Computed values

monoclinic GeReO4 in No. 14 by HSE => theoretical band gap E_g 2.0 eV
Sr2InO3I in P4/nmm by HSE => theoretical band gap E_g 3.5 eV